When NaCrSnO4 (space group Imma) is calculated with DFT (r2SCAN), the magnetization M is 0.00 μ_B/atom. When a freestanding sheet of Sb2Te2Se (biaxial strain ε_∥ = +1%) is calculated with PBE+D3(BJ), the calculated E_g (direct) is 0.962 eV.